Simulation summary

When a (001)-oriented surface of K1 O8 Re2 Tl1 (space group P-1, No. 2) is calculated with DFT-r2SCAN, the surface energy γ is 0.18 J m⁻².
We ran DFT-r2SCAN on the (10-11) surface of Ti4SiAs3 (space group P-6m2) and found that its surface energy γ is 1.32 J m⁻².
We ran r2SCAN+rVV10 on a (110)-oriented surface of Au2 Cu3 (space group I4/mmm, No. 139) and found that its surface energy γ is 1.51 J m⁻². As measured, Cu0.6Au0.4 (alloy) has a mean surface energy of 0.93 J/m² (1123 K).
When the (001) surface of BaAuF (space group P4/nmm) is calculated with DFT-r2SCAN (remark: perhaps lowered by a distortion), the surface energy γ is 0.40 J m⁻².
We ran r2SCAN+rVV10 on a (152)-oriented surface of Ag1 Cs1 Te3 Y1 (space group Cmcm, No. 63) and found that its surface energy γ is 0.40 J m⁻².
When a (110)-oriented surface of Ag1 Al3 (space group Pm-3m, No. 221) is calculated with DFT-r2SCAN, the surface energy γ is 0.68 J m⁻².
When a (10-13)-oriented surface of Bi2 Pb3 Te6 (space group P3112, No. 151) is calculated with r2SCAN+rVV10, the surface energy γ is 0.40 J m⁻².
When the (10-10) surface of Mg11N (space group P-3m1) is calculated with DFT-r2SCAN, the surface energy γ is 0.73 J m⁻².